Within HSE06, missing O atom near the interface of a Si$_{4}$O$_{5}$N$_{2}$ film on Si(001) (0.6 Å into the Si from interface 2, at a site bonded to 2 Si) (remark: one site in one model; shallow levels aren't counted; a nearby site is lower; a lower state of another sort isn't counted) is found to have a single stable charge state over the full range of E$_{F}$ in the Si gap of 0.00 e.
Within rev-vdW-DF2, subsurface interstitial O under the Al-terminated γ-TiAl(110) surface (indices of the four-atom cell, the most weakly bound atom of an adsorbed layer of 4.4 O atoms/nm² (3 per cell), with the others left on the surface, most stable site up to 2.15 Å deep) (remark: this method missed its lab check on pure metals) is found to have an E$_{rel}$ with respect to O_ads of 0.50 eV.
antipolar orthorhombic (Pbca) Hf0.5Zr0.5O2 with La on 6.25% of the cation sites and compensating vacancies on 1.56% of the O sites (clamped to the polar phase's (001) plane at -2% biaxial strain, in its own lowest orientation, one quasi-random Hf15Zr15La2O63 cell) was studied in HSE06 on r²SCAN+rVV10 geometries (remark: not checked against measurements), where its highest occupied electronic level measured from that of the polar Pca2_1 film, with energies lined up at the anions equals -0.07 eV and its ΔE$_{CBM}$ vs polar Pca21 film (anion alignment) equals -0.05 eV.
Within PBEsol (partly with r²SCAN force constants) + T-matrix and Boltzmann transport, a substitutional Au impurity at the Si site ($\mathrm{Au_{Si}}$) in zinc blende silicon carbide (neutral, 3 unpaired electrons) (remark: the same calculation in r2SCAN missed its lab check; leaves out scattering by the defect's spin or reorientation; rough, as it's largely extrapolated to long waves; from a small supercell, whose images affect the defect strongly) is found to have a lattice thermal conductivity (LTC) with 1 × 10^21 defects/cm^3 at T = 300 K of 40.6 W m⁻¹ K⁻¹.
The reaction Co* + CH3COOH(g) → Co(CH3COO)* + 0.5 H2(g) at the added Co atom (originally bonded to 3 Co) on (0001) surface of cobalt with one adatom (1.31 nm² cell) was studied in r²SCAN+rVV10 (remark: not checked against measurements), where its ligand uptake energy (negative = exothermic) equals -1.84 eV.
Within r²SCAN+rVV10//rev-vdW-DF2, Ni(iPr-amd)2 adsorbed on Al/Ni-terminated NiAl(110) precovered with 0.6 iPr-amd per nm² (1.64 nm² cell, iPr-amd: N,N'-diisopropylacetamidinate) (remark: the same calculation in rev-vdW-DF2 missed its lab check on clean surfaces; it binds differently on the clean surface) is found to have an E$_{ads}$ − E$_{ads}$(clean surface), positive if weaker of 1.08 eV.
gaseous BHCl⁺ (singlet, cation of: chlorohydridoboron) was studied in ωB97X-D3(BJ), where its B–H separation equals 1.175 Å, its B–Cl separation equals 1.591 Å and its bond angle ∠(Cl–B–H) equals 180 deg.
RuCp2 adsorbed on fluorinated monoclinic HfO2(001), with 7.6 bridging F per nm² (coverage 0.95 per nm², intact) was studied in RPA+rSE@PBEsol//r²SCAN+rVV10 (remark: not checked against measurements; one of several forms of this termination; the surface is metastable, as it has a lower form), where its E$_{ads}$ (negative for stable adsorption) equals -0.72 eV.